[r²SCAN] SrInPuO₆ in P3̄1c, No. 163: volume per atom = 15.6 Å³/atom
[r²SCAN+rVV10 shifted to the HSE06 gap] Cs₆HBr₅ in C2/m, No. 12: lowest photon energy with direct absorption coefficient α_dir ≥ 1 μm⁻¹ = 4.34 eV, calculated absorption threshold measured from the band-gap energy = 0.18 eV, lowest photon energy with direct absorption coefficient α_dir ≥ 10 μm⁻¹ = 5.11 eV, α_direct at λ = 589 nm = 0.00 per μm, photovoltaic efficiency limit of a 0.5 μm film from direct optical transitions = 0.0 %
[r²SCAN] Li3Mn2PuS6 in C2/m: Mn-projected spin moment magnitude from a calculation with spin-orbit coupling = 4.05 μB, Pu-projected spin moment magnitude from a calculation with spin-orbit coupling = 3.95 μB, net μ_spin (SOC) = 12.84 μB per formula unit
[r²SCAN] Bi₂RhS₄ in C2/m, No. 12: D_calc = 6.82 g/cc
[r²SCAN] Ni₈Al₂Sb in C2/m, No. 12: interband imaginary permittivity ε″ at 0.5 eV = 76, interband imaginary permittivity ε″ at 0.75 eV = 53, interband imaginary permittivity ε″ at 1 eV = 36, interband imaginary permittivity ε″ at 1.25 eV = 29, interband imaginary permittivity ε″ at 1.5 eV = 23, interband imaginary permittivity ε″ at 2 eV = 15
[r²SCAN] ScTa2Al4 in I4/mmm: volume per atom = 17.6 Å³/atom
[r²SCAN] Sc₃Fe₂Si₃ in Cmcm, No. 63: DOS at the Fermi level = 0.35 per eV per atom
[r²SCAN] Y₄Pd₂Cu in R3̄m, No. 166: resistivity × MFP, worst axis = 17.6 ×10⁻¹⁶ Ω m²